compound & symmetry & system & theory & remark & result \\
\hline
NaGaSe2S & Cm & - & PBEsol & doubtful: it relaxed to a cell whose proportions differ from the given one's by over 8% & cell volume per atom 23.3 Å^3/atom \\
PdCu$_6$Zn & #123 & - & PBEsol & - & formation enthalpy -0.08 eV per atom \\
TiV$_2$SiC$_4$ & #156 & - & PBEsol & - & cell volume per atom 11.3 Å^3/atom \\
Zn$_4$SSe$_2$Te & #25 & +3.6% shear deformation between [100] and [010] & PET-MAD-S 1.6 (machine-learned potential) & - & E$_{strained}$ − E$_{unstrained}$ 1.818 meV atom⁻¹; shear stress 0.699 GPa \\
KNaMg$_2$Ge$_4$O$_{10}$F$_2$ & #12 & - & r2SCAN & without LO-TO splitting & maximum zone-center phonon frequency (no LO-TO splitting) 905 cm^-1 \\
BaLaNaS$_3$ & #63 & - & BLYP & - & orientationally averaged effective hole mass (harmonic average) 1.151 m0 \\
Pd$_3$Pt$_3$Ag$_2$ & #12 & - & EAM (force field) & - & bulk modulus 221 GPa \\
LaIrAl$_3$ & #107 & cell parameters taken from LaIrGa$_3$ & HSE06 & without LO-TO splitting & maximum zone-center phonon frequency (no LO-TO splitting) 347 cm^-1 \\